When CdZn3S3Se (space group P3m1) is calculated with DFT-PBEsol, the formation energy is -0.72 eV/atom.
We ran SCAN on monoclinic TaNbAs4 (space group Cm, #8) (remark: doubtful: it includes the strain energy of another functional's geometry) and found that its formation energy is -0.55 eV/atom.
We ran OFR2 on tetragonal MgSc3Ru2 (space group P4/mmm, #123) and found that its formation energy is -0.45 eV/atom.
We ran MS2 on cubic Al2RuPd (space group Fm-3m, #225) and found that its formation energy is -0.82 eV/atom.
We ran DFT (LDA) on B82-Zr2Al (space group P63/mmc) and found that its formation energy is -0.38 eV/atom.
When HfTi2Mo (space group Immm) is calculated with RPA@r²SCAN, the formation energy is -0.02 eV/atom.
We ran DFT-HSE06 on tetragonal AgIn2AsS2 (space group I-4m2, #119) (remark: doubtful: it includes the strain energy of another functional's geometry) and found that its formation energy is -0.46 eV/atom.
When tetragonal MoNi2Si2 (space group P4/mbm, #127) is calculated with DFT (LDA) (remark: doubtful: it includes the strain energy of another functional's geometry), the formation energy is -0.52 eV/atom.
When tetragonal BaMg2P2 (space group I4/mmm, #139) is calculated with PET-OMat-S (machine-learned potential), the formation energy is -0.92 eV/atom.
We ran DFT-PBEsol on orthorhombic Au2GaAlO4 (space group Pmma, #51) and found that its formation energy is -1.57 eV/atom.
We ran TM on hexagonal CrIr5 (space group P-62m, #189) and found that its formation energy is -0.09 eV/atom.
We ran DFT-HSE06 on monoclinic CuAgCdSiS2Te2 (space group C2, #5) and found that its formation energy is -0.40 eV/atom.
When trigonal La2CN2O2 (space group P-3m1, #164) is calculated with DFT-PBEsol, the formation energy is -2.21 eV/atom.
We ran DFT-HSE06 on AlGeS2 (space group R-3m) (remark: doubtful: it includes the strain energy of another functional's geometry) and found that its formation energy is -0.58 eV/atom.
When orthorhombic Hg2SSe (space group Pmc21, #26) is calculated with DFT-PBEsol, the formation energy is -0.20 eV/atom.
We ran SevenNet-0 (machine-learned potential) on monoclinic KAgZn3O4 (space group Cm, #8) and found that its formation energy is -1.17 eV/atom.